First-principles data

## Ag$_{2}$V$_{3}$S$_{6}$Te (P$\bar{6}$2m), -1.2% [1$\bar{1}$00] uniaxial strain
PET-OMat-S (machine-learned potential) results
ΔE vs. the undeformed cell: 0.985 meV atom⁻¹
uniaxial stress (tension positive): -1.431 GPa

## Nb$_{6}$BiSb (Pm$\bar{3}$), sheared by +4.5% between the [001] and [110] axes
PET-MAD-S 1.6 (machine-learned potential) results
ΔE vs. the undeformed cell: 8.422 meV atom⁻¹
τ: 3.198 GPa

## h-BN (P63/mmc), -1.5% biaxial strain in the (0001) plane
rev-vdW-DF2 results
ΔE vs. the undeformed cell: 14.39 meV atom⁻¹
avg. in-plane stress (+ = tension): -17.51 GPa

## MgGeN2 (R3m), -1.6% biaxial strain in the (0001) plane
WC results
ΔE vs. the undeformed cell: 6.297 meV atom⁻¹
avg. in-plane stress (+ = tension): -5.290 GPa